| Compound | Space group | Method | Hole mass (harmonic mean over directions) [m_e] |
|---|---|---|---|
| monoclinic ordered ZnGe₀.₅Si₀.₅N₂ | Pc, No. 7 | PBE+D3 | 1.075 |